DFT results

Compound  Symmetry  System  Theory  Electronic density of states near the Fermi level (within about 0.4 eV) [states/eV per atom]
Al2RhLi  Fm-3m  neutral aluminum monovacancy, supercell of 32 atoms  LAK  0.355
GeSi2C2  R3m  In substituting for Si (next to 3 C), 25% In  GFN1-xTB (tight binding)  0.227